[PBEsol on HSE06 geometries] zircon-type hafnium silicate, antisite silicon on the hafnium sublattice complexed with antisite silicon on the hafnium sublattice (SiHf–SiHf), charge -1, spin 1/2, about C1 symmetry (remark: this charge is never the stable one): sum of Hf atomic spin populations = 0.00 electrons, sum of O atomic spin populations = 0.39 electrons, sum of Si atomic spin populations = 0.60 electrons
[RPBE//rev-vdW-DF2] CH3CH2I adsorbed on Ru(0001) precovered with 1.3 dmbd per nm², 1.59 nm² cell, dmbd: 2,3-dimethylbutadiene (remark: the same calculation in rev-vdW-DF2 missed its lab check on clean surfaces): surface binding energy of the adsorbate, E_b (negative if bound) = -0.26 eV